{"compound": "pristine (010) facet of Pnma NiSi (smallest lattice constant b)", "system": "surface Ni atom (bonded to 4 Si, and to Cl of the adsorbate; 0.1 Å above the adsorbate-free surface's top heavy atom) beside reacted AlMeCl2 (split into AlCl2 (on Ni and Si) and CH3 (on Si)), surface coverage 0.89 nm⁻²", "method": "PBEsol ΔSCF on r2SCAN+rVV10 geometries", "remark": "its lab check passed, but had no case like this; the thin slab distorts; the surface is metastable, as it has a lower form; its calibration, in a metal, may not carry over; other products may be lower", "Ni 2p3/2 binding energy (referenced to the Fermi level, calibrated to one measured line) [eV]": 852.73}
{"compound": "bare NiAl (110) substrate", "system": "surface Ni atom (bonded to H, 6 Al and 4 Ni, and to 2 B of the adsorbate; level with the adsorbate-free surface's top heavy atom) beside reacted B2H6 (split into B2H5 (on Al and Ni) and H (on Ni)), surface coverage 1.08 nm⁻²", "method": "RPBE ΔSCF on r2SCAN+rVV10 geometries", "remark": "its lab check passed, but had no case like this; other products may be lower", "Ni 2p3/2 binding energy (referenced to the Fermi level, calibrated to one measured line) [eV]": 853.25, "Ni 2p3/2 binding energy shift relative to the substrate peak [eV]": 0.38}